{"compound": "TiMo₂Si₃C₆", "space_group": "P3m1, #156", "method": "DFT (PBEsol)", "remark": "doubtful: the average over energy may be far from the value at the Fermi level itself, and can even change the other way", "average DOS within approximately ±0.4 eV of the Fermi level [states/eV per atom]": 0.397}
{"compound": "Cu3InSn3Bi", "space_group": "Pmm2", "system": "at 1.5 GPa", "method": "DFT (r2SCAN)", "remark": "doubtful: the k-mesh, or the interpolation on it, may be too coarse", "average DOS within approximately ±0.2 eV of the Fermi level [states/eV per atom]": 0.329}
{"compound": "CsCuAs", "space_group": "C2/m, #12", "method": "DFT (PBEsol)", "atomic volume [Å³ per atom]": 30.0}
{"compound": "TaPt2Ni", "space_group": "I4/mmm", "system": "+1% uniaxial strain along [001]", "method": "EAM (force field)", "remark": "doubtful: it relaxed to a cell whose proportions differ from the given one's by over 8%", "total energy per atom referenced to zero strain [meV per atom]": 0.371, "uniaxial stress (tension positive) [GPa]": 0.831}
{"compound": "As₄Te₅", "space_group": "P2₁/m, #11", "method": "HSE06+D3", "calculated direct band gap [eV]": 1.559}
{"compound": "RhCu3Al6", "space_group": "P3m1", "method": "PET-OMat-S (machine-learned potential)", "elastic stiffness coefficient c44 [GPa]": 56.97, "Poisson's ratio νH in the Hill approximation": 0.268, "polycrystalline P-wave velocity [km/s]": 6.190, "polycrystalline transverse sound velocity [km/s]": 3.483, "Debye temperature from elastic wave velocities [K]": 466.9}
{"compound": "Zr₂CoNiSb₂", "space_group": "P4̄m2, #115", "method": "optB88-vdW", "average DOS within approximately ±0.2 eV of the Fermi level [states/eV per atom]": 0.466}
{"compound": "Al₃B₅N₅As₃", "space_group": "P3m1, #156", "method": "OFR2", "remark": "doubtful: it includes the strain energy of another functional's geometry", "formation energy per atom [eV/atom]": -0.13}